With r²SCAN, we obtain for Ni₄CuRhAl₈ (Cmmm) a heat of formation of -0.2 eV atom⁻¹.

Calculations on a Li-on-Ru substitution in Ru₂Al₃ (I4/mmm) (1 in 18) with r²SCAN yield an average DOS within approximately ±0.4 eV of the Fermi level of 0.271 states/eV per atom.

With r²SCAN, we obtain for a neutral vacancy on the Au sublattice in Sc₃AuO (I4/mcm) (30-atom cell) an average DOS within approximately ±0.4 eV of the Fermi level of 0.498 states/eV per atom.

With GGA-PBEsol, we obtain for a neutral vacancy on the Pb sublattice in Zr₆Pb₂O (P4/mnc) (36-atom cell, from the pure elements) a formation energy of 3.4 eV.

Calculations on a Rh-on-Ru substitution in Ba₃Ru₂ZnO₉ (P3̄m1) (1 in 4) with r²SCAN yield a unit-cell parameter a of 5.681 Å, a c lattice constant of 6.968 Å, a mean dopant-site bond length (CN = 6) of 2.003 Å and a lattice volume change on a per-atom basis of 0.192 %.

Calculations on Hf₅SSe₉ (Cm) with rev-vdW-DF2 yield a cell volume per atom of 25 A^3/atom.

Calculations on Sr4Ti4O11 (Pmm2) with HSE yield an average DOS within approximately ±0.4 eV of the Fermi level of 0.149 states/eV per atom, a spin polarisation near the Fermi level of 58.67 % and a highest spin magnetic moment among all atomic sites of 0.285 Bohr magnetons.

With r²SCAN, we obtain for Al substituting for B in BaB2VO6 (R-3) (1 in 8) a unit-cell parameter a of 4.947 Å, a c lattice constant of 17.32 Å, a mean dopant-site bond length (CN = 3) of 1.816 Å and a lattice volume change on a per-atom basis of 3.817 %.

Calculations on Co substituting for Cu (site 2 of 2) in Cu2NiSnO4 (P2/m) (6.25% Co) with PBE0 yield a calculated maximum gap around the Fermi energy of 1.950 eV, a calculated occupied-unoccupied gap of 1.950 eV, a total magnetization of the cell of 18 Bohr magnetons and a highest spin magnetic moment among all atomic sites of 2.002 Bohr magnetons.

With vdW-DF3-opt2, we obtain for CsBiN (C2/m) an average DOS within approximately ±0.2 eV of the Fermi level of 0.558 states/eV per atom.

Calculations on a neutral Ni-on-Nb antisite defect (14-fold site) in Nb₃Ni₂ (I4/mmm) (25-atom cell) with r²SCAN yield an average nearest-neighbor outward relaxation at the defect site of -0.024 Å and a greatest distance moved by any host atom of 0.039 Å.

Calculations on the (101̄0) facet of Zr₃RhPd₂Al₃ (P6̄2m) (18.5 Å film) with HSE yield a calculated E_gap of 0.0 eV.

With MS-PBEl, we obtain for a Cd-on-Au substitution in BaAu₂Sn (R3̄m) (1 in 16) an average DOS within approximately ±0.4 eV of the Fermi level of 0.434 states/eV per atom.

Calculations on HfSSe (Cm) with r2SCAN+D3(BJ) yield a cell volume per atom of 24 A^3/atom.

With GGA-PBEsol, we obtain for the (112̄0) facet of SmCuSi (P6₃/mmc) (4.1 Å film) an average DOS within approximately ±0.2 eV of the Fermi level of 3.793 states/eV per atom, a spin polarisation near the Fermi level of 69.80 % and a highest spin magnetic moment among all atomic sites of 5.431 Bohr magnetons.

Calculations on an I-on-Te substitution in Cd₂Zn₂Se₃Te (C2) (1 in 4) with r²SCAN yield a substitution energy E_sub of 1.1 eV.

Calculations on a Cd-on-Mg substitution in MgMn₂Rh₃ (P4/mmm) (1 in 4) with MACE-MPA-0 (machine-learned potential) yield a substitution energy E_sub of 0.9 eV.

Calculations on the (110) facet of CrFe₂Al (P4/mmm) (3.9 Å film) with r2SCAN+SOC (remark: doubtful: it includes the strain energy of another functional's geometry) yield a specific surface energy of 1.9 J/m².

With r2SCAN+rVV10, we obtain for a Zr-on-Ti substitution in Fe₂TiO₅ (C2/c) (1 in 4) a total magnetization of the cell of 0.000 Bohr magnetons and a highest spin magnetic moment among all atomic sites of 3.841 Bohr magnetons.

Calculations on a neutral vacancy on the In sublattice in YInAl₂N₄ (I4̄) (40-atom cell) with r²SCAN yield a total magnetization of the cell of 3 Bohr magnetons and a highest spin magnetic moment among all atomic sites of 0.494 Bohr magnetons.

Calculations on the (112̄0) facet of RuRh₂Pd (R3̄m) (6.7 Å film) with r²SCAN (remark: doubtful) yield an average DOS within approximately ±0.2 eV of the Fermi level of 1.404 states/eV per atom.

Calculations on a (110)-cut slab of Rb₂MnCu₂Te₄ (about 8 Å thick (on the ordered crystal's own axes)) with SOGGA yield a calculated E_gap of 0.0 eV.

Calculations on the (0001) facet of rhombohedral NdOF (6.5 Å film) with r2SCAN+SOC yield an electron affinity χ of 3.4 eV.

With LDA, we obtain for Na5LiBi2O8 (Cmmm) (remark: doubtful) a hole effective mass (harmonic mean over directions) of 2.474 m_0.